Calculated properties

According to RPBE//rev-vdW-DF2, Ru(Me-amd)(CO) adsorbed on Ru(10-15) precovered with 11.8 O per nm² (1.35 nm² cell, Me-amd: N,N'-dimethylacetamidinate) (remark: the same calculation in rev-vdW-DF2 missed its lab check on clean surfaces; the search may have missed a lower arrangement of the layer; it binds differently on the clean surface) has a ΔE_ads relative to the clean surface (positive = weaker adsorption) of 2.15 eV. At the rev-vdW-DF2 level, SiH3SiH2 adsorbate on CoSi2(111) (Si termination) precovered with diisopropyl-diazabutadiene at 0.7 nm⁻² (1.49 nm² cell, iPr-dad: 1,4-diisopropyl-1,4-diazabutadiene) (remark: this method missed its lab check on clean surfaces; a bond is so stretched that an adsorbate may be little more than its pieces; the clean surface was searched harder than the layer; the clean surface's cell may differ in width) shows a ΔE_ads relative to the clean surface (positive = weaker adsorption) of 0.23 eV. According to r2SCAN+rVV10//rev-vdW-DF2, RhCl(PF3)2 on O-precovered Rh(111) (5.1 O/nm²) (lateral cell area: 1.57 nm²) (remark: the same calculation in rev-vdW-DF2 missed its lab check on clean surfaces; it may split as it lands; the slab's lower magnetic state isn't used) has a ΔE_ads relative to the clean surface (positive = weaker adsorption) of 0.77 eV. At the r2SCAN+rVV10//rev-vdW-DF2 level, SiH2I2 on TaSi2(10-12) with Si termination and an Br precoverage of 7.9 per nm² (lateral cell area: 1.53 nm²) (remark: the same calculation in rev-vdW-DF2 missed its lab check on clean surfaces; the surface itself rearranges; an adsorbed state may be short-lived; it may split as it lands; the layer has a lower arrangement that the search missed; may include a further rebuilding of the surface; it binds differently on the clean surface) shows a ΔE_ads relative to the clean surface (positive = weaker adsorption) of 0.69 eV. At the rev-vdW-DF2 level, SiH3N(CH3)2 adsorbed on Co/Si-terminated CoSi(100) precovered with 8.5 Cl per nm² (1.17 nm² cell) (remark: this method missed its lab check on clean surfaces; the surface itself rearranges; an adsorbed state may be short-lived; it may split as it lands; it binds differently on the clean surface) shows a ΔE_ads relative to the clean surface (positive = weaker adsorption) of 1.63 eV. According to rev-vdW-DF2, SiH3 adsorbed on the Mo(110) surface with 1.7 preadsorbed acetylacetonate ligands per nm² (1.75 nm² cell, acac: acetylacetonate) (remark: this method missed its lab check on clean surfaces; an adsorbed state may be short-lived; the search may have missed a lower arrangement of the layer; the clean surface's cell may differ in width) has a ΔE_ads relative to the clean surface (positive = weaker adsorption) of -0.02 eV. According to rev-vdW-DF2, AlCl3(ads) on (Al,Ir)-terminated IrAl(110) with F preadsorbed at 9.8 nm⁻² (lateral cell area: 1.02 nm²) (remark: this method missed its lab check on clean surfaces; the surface itself rearranges; the layer rearranges into a lower form than its reference; an adsorbed state may be short-lived; it may split as it lands; the layer has a lower arrangement that the search missed; the search may have missed a lower arrangement of the layer; may include a further rebuilding of the surface; it binds differently on the clean surface) has a ΔE_ads relative to the clean surface (positive = weaker adsorption) of -0.22 eV. According to RPBE//rev-vdW-DF2, H2(ads) on (Al,Sc)-terminated Al3Sc(111) with Cl preadsorbed at 8.6 nm⁻² (lateral cell area: 1.16 nm²) (remark: the same calculation in rev-vdW-DF2 missed its lab check on clean surfaces; it binds differently on the clean surface) has a ΔE_ads relative to the clean surface (positive = weaker adsorption) of 0.11 eV. At the optB88-vdW//rev-vdW-DF2 level, CH3O on Ir(211) at an initial Cp coverage of 1.6 nm⁻² (lateral cell area: 1.82 nm²) (remark: the same calculation in rev-vdW-DF2 missed its lab check on clean surfaces; the clean surface's cell may differ in width) shows a ΔE_ads relative to the clean surface (positive = weaker adsorption) of 0.11 eV. According to rev-vdW-DF2, RhCl(CO)2 adsorbed on the mixed aluminum/rhodium-terminated (110) face of RhAl already covered with 5.9 CH3 species per square nanometer (lateral cell area: 1.01 nm²) (remark: this method missed its lab check on clean surfaces; it may split as it lands; an adsorbed state may be short-lived) has a ΔE_ads relative to the clean surface (positive = weaker adsorption) of 0.72 eV. At the rev-vdW-DF2 level, AlI3 adsorbed on Al/Co-terminated CoAl(110) precovered with 3.3 PF3 per nm² (0.91 nm² cell) (remark: this method missed its lab check on clean surfaces; an adsorbed state may be short-lived; an adsorbate has partly split; it may split as it lands; a ligand has nearly left the adsorbed molecule) shows a ΔE_ads relative to the clean surface (positive = weaker adsorption) of 1.33 eV. At the optB88-vdW//rev-vdW-DF2 level, SiCl4 on Si-terminated tetragonal MoSi2(112) with 19.4 preadsorbed Mo atoms per nm² (lateral cell area: 1.24 nm²) (remark: the same calculation in rev-vdW-DF2 missed its lab check on clean surfaces; an adsorbed state may be short-lived; it may split as it lands; it binds differently on the clean surface) shows a ΔE_ads relative to the clean surface (positive = weaker adsorption) of -0.57 eV.